DFT results

Compound, Symmetry, Case, Method, Remark, Result, experiment
Ru2B3, P63/mmc, -1% biaxial strain in the (11-20) plane, r2SCAN, -, lattice constant a 2.894 Å; unit cell dimension c 12.65 Å; ρ 8.420 g cm⁻³; mean nearest-neighbour distance 2.039 Å; min. Ru–1NN distance 2.163 Å; maximum first-shell Ru–neighbour separation r_max 2.182 Å, "unstrained Ru2B3 (W2B5 type, P63/mmc): a = 2.904, c = 12.812 Å (arc-melted, X-ray powder diffraction); unstrained Ru2B3 (hexagonal, P63/mmc): density = 8.32 g/cm³ (theoretical density from lattice)"
Ta2Sn2S5Se3, P3m1, at 3 gigapascals, r2SCAN+D3(BJ), -, lattice constant a 3.535 Å; ρ 6.621 g cm⁻³; mean nearest-neighbour distance 2.535 Å; average of the 6 shortest interatomic distances from the Sn site 2.579 Å, -
PdAl2F8, C2/m, -, rev-vdW-DF2, doubtful, lattice constant a 10.84 Å; b 5.762 Å, -
Al6Te7Se, Pm, at 2 gigapascals, r2SCAN+D3(BJ), -, lattice constant a 6.887 Å; b 3.923 Å; unit cell dimension c 13.15 Å; ρ 5.390 g cm⁻³; mean nearest-neighbour distance 2.659 Å; min. Al–1NN distance 2.546 Å, -
IrNi3Ge2Si2, Pm, +1.2% uniaxial strain along [001], r2SCAN, -, lattice constant a 5.274 Å; b 3.390 Å; unit cell dimension c 5.962 Å; ρ 8.877 g cm⁻³; mean nearest-neighbour distance 2.336 Å; min. Ni–1NN distance 2.273 Å, -
Ta5W3, P4/mmm, -, r2SCAN, -, lattice constant a 3.248 Å; unit cell dimension c 13.03 Å; ρ 17.59 g cm⁻³; mean nearest-neighbour distance 2.783 Å, -
barium tantalum oxide Ba2TaO4, I4/mmm, uniaxial strain ε = +0.8% along [001], r2SCAN, -, lattice constant a 4.089 Å; unit cell dimension c 13.49 Å; ρ 7.652 g cm⁻³; mean nearest-neighbour distance 2.229 Å; min. Ta–1NN distance 2.026 Å; maximum first-shell Ta–neighbour separation r_max 2.045 Å, -
zinc sulfide ZnS, P63mc, uniaxial strain ε = +2.4% along [11-20], r2SCAN, -, lattice constant a 3.803 Å; unit cell dimension c 43.38 Å; ρ 4.100 g cm⁻³; mean nearest-neighbour distance 2.334 Å; min. S–1NN distance 2.331 Å; maximum first-shell S–neighbour separation r_max 2.349 Å, unstrained ZnS (phase not stated): density = 4.08 g/cm³